hexagonal YbMnO3 (space group P6_3cm, #185) by r2SCAN+U -> formation enthalpy -2.85 eV atom⁻¹
Gd (space group Cmme, #67) by r2SCAN -> formation enthalpy 0.10 eV atom⁻¹
Tm2NiSn6 (space group Cmmm, #65) by r2SCAN -> formation enthalpy -0.45 eV atom⁻¹
YNi2Ga2 (space group I4/mmm, #139) by r2SCAN -> formation enthalpy -0.58 eV atom⁻¹
AuNpN (space group P4/nmm, #129) by r2SCAN -> formation enthalpy -1.14 eV atom⁻¹
Sc4Mg3Ni (space group P4/mmm, #123) by r2SCAN -> formation enthalpy -0.14 eV atom⁻¹
CaNi2Sn (space group Pmma, #51) by r2SCAN -> formation enthalpy -0.33 eV atom⁻¹
Y2NiAuGa4 (space group Amm2, #38) by r2SCAN -> formation enthalpy -0.70 eV atom⁻¹
AmHP4O12 (space group P-1, #2) by r2SCAN -> formation enthalpy -2.40 eV atom⁻¹
Li2CdUS4 (space group P2/m, #10) by r2SCAN -> formation enthalpy -1.44 eV atom⁻¹
SrPdSbO6 (space group P312, #149) by r2SCAN -> formation enthalpy -1.49 eV atom⁻¹
SrMn3O(PO4)3 (space group P21/m) by r2SCAN+U -> formation enthalpy -2.52 eV atom⁻¹